First-principles data

r2SCAN meta-GGA run on Ir (Fm-3m), Cu-N pair (Cu on Ir's site and interstitial N), 108-site supercell, 1.83 Å apart, sharing no host neighbours, N beside 3 Ir finished: change in the relaxation volume on pairing = -1.3 Å³, largest displacement of a host atom = 0.21 Å, Bader charge of Cu = 0.52 e, shortest Cu-Ir distance = 2.56 Å, displacement of Cu off the lattice site = 0.24 Å, Bader charge of N = -0.86 e
r2SCAN meta-GGA run on Cu (Fm-3m), W-W pair (W on Cu's site), 108-site supercell, 2.48 Å apart, on lattice sites 2.53 Å apart, sharing 4 host neighbours finished: change in the relaxation volume on pairing = 0.4 Å³, largest displacement of a host atom = 0.11 Å, Bader charge of W = 0.48 e, shortest W-Cu distance = 2.58 Å, displacement of W off the lattice site = 0.02 Å
r2SCAN meta-GGA run on copper dialuminide (I4/mcm, #140), interstitial O paired with Si substituting for Cu, θ-type cell of 96 sites, r = 3.09 Å, 2 common host neighbours, 4 Al around O finished: change in the relaxation volume on pairing = 0.1 Å³, largest displacement of a host atom = 0.21 Å, Bader charge of Si = -2.06 e, shortest Si-Cu distance = 2.34 Å, displacement of Si off the lattice site = 0.12 Å, Bader charge of O = -1.82 e
r2SCAN meta-GGA run on nickel monosilicide (Pnma, #62), interstitial-substitutional H-O pair, with O replacing Ni and displaced from the ideal lattice site,, MnP prototype, 96-site cell, d = 4.38 Å, non-overlapping host neighbour shells, H neighbours: 3 Ni + 2 Si, O neighbours: 3 Si finished: change in the relaxation volume on pairing = -0.2 Å³, largest displacement of a host atom = 0.32 Å, Bader charge of H = -0.28 e, shortest H-Ni distance = 1.69 Å, Bader charge of O = -1.74 e, shortest O-Si distance = 1.73 Å
r2SCAN meta-GGA run on ruthenium aluminide (Pm-3m, #221), interstitial C-C pair, CsCl prototype, 108-site supercell, pair distance 3.64 Å, 1 common host neighbour, both C coordinated by 2 Al and 4 Ru finished: change in the relaxation volume on pairing = 0.0 Å³, largest displacement of a host atom = 0.44 Å, Bader charge of C = -1.54 e, shortest C-Al distance = 1.92 Å
r2SCAN meta-GGA run on cobalt (Fm-3m, #225), interstitial C paired with Mn substituting for Co, supercell of 108 sites, pair distance 3.06 Å, 3 shared host neighbours, C with 6 neighbouring Co finished: change in the relaxation volume on pairing = 0.2 Å³, largest displacement of a host atom = 0.11 Å, Bader charge of Mn = 0.53 e, shortest Mn-Co distance = 2.52 Å, displacement of Mn off the lattice site = 0.02 Å, Bader charge of C = -0.96 e
r2SCAN meta-GGA run on Ru (P63/mmc), Mo-H pair (Mo on Ru's site and interstitial H), 96-site supercell, 3.57 Å apart, sharing 2 host neighbours, H beside 6 Ru finished: change in the relaxation volume on pairing = -0.1 Å³, largest displacement of a host atom = 0.04 Å, Bader charge of Mo = 0.83 e, shortest Mo-Ru distance = 2.65 Å, displacement of Mo off the lattice site = 0.01 Å, Bader charge of H = -0.20 e
r2SCAN meta-GGA run on molybdenum (Im-3m, #229), interstitial N paired with Si substituting for Mo, 108-site cell, 2.72 Å separation, no common host neighbours, N with 5 Mo neighbours finished: change in the relaxation volume on pairing = 1.6 Å³, largest displacement of a host atom = 0.33 Å, Bader charge of Si = -0.44 e, shortest Si-Mo distance = 2.60 Å, displacement of Si off the lattice site = 0.24 Å, Bader charge of N = -1.45 e